DFT results

With r2SCAN+rVV10, we obtain for the etch step (*Si)Ge(OH)3 + H2O(g) → *SiH + Ge(OH)4(g) (H2O breaking the last Ge-Si back bond; once the site has reacted with 2 H2O) on H-covered Si₀.₅Ge₀.₅(100) surface (2×1, 1 H on each dimer atom) (scission of the 2.39 Å bond at the Ge with starting bonds Ge-O 1.78, 1.79, 1.80 Å and Ge-Si 2.39 Å, in-plane cell area 1.22 nm²) (remark: may include the relief of strain in an etched pit; one random arrangement of the alloy) a length of the new Si-H bond in the product of 1.49 Å.
Calculations on the etch step (*Si)GeF3 + HF(g) + H2O(g) → *SiH + GeF4(g) + H2O(g) (HF breaking the last Ge-Si back bond, with H2O as the proton's relay) on Si(111), with one H on each top Si atom (1.15 nm² cell) with r2SCAN+rVV10 yield a length of the new Si-H bond in the product of 1.50 Å.